DFT results

Q: What does r2SCAN meta-GGA give for Y₂NiTiO₆ (space group P2₁/c, no. 14)?
A: The highest spin magnetic moment among all atomic sites is 1.660 μB.

Task: estimate the DFT (PBE) result for W3Pd8Ni12Si6 (space group Fm-3m).
Answer: highest spin magnetic moment among all atomic sites 0.000 μB

Q: What does SCAN give for LaBi₂FeO₆ (space group R3, no. 146) (under 20 GPa pressure)?
A: The highest spin magnetic moment among all atomic sites is 4.044 μB.

Q: What does r2SCAN meta-GGA give for Cs2Ni3TiF12 (space group R-3m)?
A: The highest spin magnetic moment among all atomic sites is 1.760 μB.

Task: estimate the DFT (PBE) result for Nb₃TiO₈ (space group C2/m, no. 12) (remark: doubtful).
Answer: highest spin magnetic moment among all atomic sites 0.209 μB

Q: What does DFT (PBE) give for Bi₂FeAlO₆ (space group R3, no. 146) (+3% uniaxial strain parallel to [0001])?
A: The highest spin magnetic moment among all atomic sites is 3.705 μB, the strain energy per atom is 4.250 meV atom⁻¹ and the uniaxial stress σ (positive in tension) is 4.010 GPa.

Q: What does DFT (PBEsol) give for Rb2MnTe2 (space group Ibam) (-2.25% biaxial strain in the (001) plane)?
A: The highest spin magnetic moment among all atomic sites is 4.062 μB, the strain energy per atom is 5.494 meV atom⁻¹ and the mean biaxial stress (tension positive) is -0.958 GPa.

Q: What does PBE+U give for Li4Ti5V3O16 (space group Cm)?
A: The highest spin magnetic moment among all atomic sites is 2.390 μB.

Q: What does DFT (PBEsol) give for a 2D form of MnPS₃ (manganese phosphorus trisulfide) (remark: not the ground state)?
A: The highest spin magnetic moment among all atomic sites is 4.137 μB.

Task: estimate the DFT (PBE) result for Hf2MnGa3 (space group Pbcm).
Answer: highest spin magnetic moment among all atomic sites 2.960 μB

Q: What does r2SCAN meta-GGA give for MnZrO3 (space group R3c) (-1% biaxial strain in the (0001) plane)?
A: The highest spin magnetic moment among all atomic sites is 4.455 μB.

Q: What does r2SCAN meta-GGA give for CaMnO₂ (space group C2/m, no. 12)?
A: The highest spin magnetic moment among all atomic sites is 4.514 μB.

Task: estimate the r2SCAN meta-GGA result for a 2D form of TiVSnS₆ (+2% equibiaxial in-plane strain).
Answer: highest spin magnetic moment among all atomic sites 0.957 μB

Q: What does PBE+U give for Na₄Li₂Co₃O₆ (space group C2/c, no. 15)?
A: The highest spin magnetic moment among all atomic sites is 2.610 μB.

Task: estimate the r2SCAN meta-GGA result for MgFeSiO₄ (space group Pnma, no. 62).
Answer: highest spin magnetic moment among all atomic sites 3.650 μB

Q: What does DFT (PBE) give for MnFeAs (space group P6̄2m, no. 189)?
A: The highest spin magnetic moment among all atomic sites is 3.025 μB.
In the lab, MnFeAs (P4/nmm) shows an ordered moment of 3.6 μB (for Mn, neutron diffraction).